## VCo5Cu2 in I4/mmm
PBEsol results
remark: doubtful
net spin moment: 0.58 μB/atom

## VPt₂S₆ in P3̄m1, at 8 GPa
OFR2 results
net spin moment: 0.14 μB/atom

## MoCo5Pt6 in Immm, at 2 GPa
PBEsol results
net spin moment: 0.74 μB/atom

## RbCrTeO₆ in P312, at 5 GPa
PBEsol0 results
net spin moment: 0.11 μB/atom

## Co₅In₂Ni in R3m
r²SCAN results
net spin moment: 1.22 μB/atom

## Ti₂Cu₃ in P4/nmm, +2.4% biaxial strain in the (001) plane
r²SCAN results
net spin moment: 0.07 μB/atom

## Pu2SOF2 in P-4m2, P-4m2 order with 67% unlike pairs
HSE12 results
net spin moment: 1.67 μB/atom

## Cs₂NaMnH₆ in P3̄m1, +3% biaxial strain in the (0001) plane
B1WC results
net spin moment: 0.20 μB/atom

## ReSn3S6Se2 in Pm
MGGAC results
net spin moment: 0.15 μB/atom

## TiMoCo₃Pt₃ in P4̄m2, -1.5% biaxial strain in the (001) plane
PBEsol results
net spin moment: 0.34 μB/atom

## Co2B in P63/mmc
r2SCAN-L results
net spin moment: 0.68 μB/atom
lab value: Co2B (Al2Cu type, I4/mcm): saturation moment per atom = 0.507 μB (bulk magnetic measurements)

## VPd6Au2 in C2/m, +3% shear strain between [001] and [010]
PBEsol results
net spin moment: 0.09 μB/atom

## CrFe2S4 in P-1
PBEsol results
remark: doubtful
net spin moment: 0.00 μB/atom

## Ag₂FeGeSe₄ in Pmn2₁
r²SCAN results
remark: not the ground state
net spin moment: 0.50 μB/atom

## cubic perovskite SrVO₃
rMS-RPBEl results
net spin moment: 0.20 μB/atom

## D019 WCo₃, +2.4% biaxial strain in the (0001) plane
HSEsol results
net spin moment: 0.62 μB/atom

## manganese(III) fluoride (MnF₃) in Pm3̄m, spins alternating (111) planes
OFR2 results
net spin moment: 0.00 μB/atom

## FeCoPtPd in Pmmm
rMS-RPBEl results
net spin moment: 1.44 μB/atom

## Mn₃As in Cmcm
PBEsol results
remark: not the ground state
net spin moment: 0.68 μB/atom

## CsRbCdNiF₆ in F4̄3m, spins ferromagnetic
HISS results
net spin moment: 0.20 μB/atom

## MgMn₃SeSTe₂ in Cm, on the lattice of MgCd3SeSTe2
HSE06 results
net spin moment: 1.88 μB/atom

## MoIr3Co2 in P-6m2
LDA results
net spin moment: 0.57 μB/atom

## MgBeMn₂Te₄ in Cm, +4.5% uniaxial strain along [010]
HSE06 results
net spin moment: 0.00 μB/atom

## gadolinium oxide (Gd₂O₃) in P4̄m2
PBEsol results
net spin moment: 2.80 μB/atom

## Mn₄Co₅ in I4/mmm
optB88-vdW results
net spin moment: 2.26 μB/atom

## Li₂InNiF₈ in Cmmm, at 9 GPa
TASK results
net spin moment: 0.25 μB/atom

## CoAlNO in Pmc2₁
HSE06 results
remark: not the ground state
net spin moment: 0.75 μB/atom

## Mn₃Nb₂Ru₃ in Cmmm, on the lattice of Nb2V3Ru3
PBEsol results
net spin moment: 0.86 μB/atom

## Ti₇Fe₄Co₂ in C2/m, at 12 GPa
PBEsol results
net spin moment: 0.12 μB/atom

## Mn₃PtPd₂ in P4/mmm
LDA results
remark: not the ground state
net spin moment: 2.16 μB/atom

## ScTi₂FeO₆ in R3
HSE06 results
remark: doubtful: the run may have ended in a false, metastable or unconverged electronic or spin state
net spin moment: 0.30 μB/atom

## 2H-VS2 in P63/mmc
PBEsol+SOC results
net spin moment: 0.26 μB/atom